Crystal; Space group; Functional; net magnetization [μB/atom]
tetragonal YZnAsO; P4/nmm; DFT (r2SCAN); 0.0
Cd3(SH)S2Cl; P21/m; r2SCAN+rVV10; 0.0
hexagonal Mo4Ga2C3; P-6m2; DFT (r2SCAN); 0.0
thortveitite-type manganese pyrovanadate; -; r2SCAN+U; 0.9
hexagonal CaMg2Te3; P6_3/mmc; r2SCAN+rVV10; 0.0
orthorhombic TlAlO2; Pna2_1; DFT (r2SCAN); 0.0
Eu2Co17; R-3m; DFT (r2SCAN); 0.8
tetragonal Pd5Be4P; P4/mmm; DFT (r2SCAN); 0.0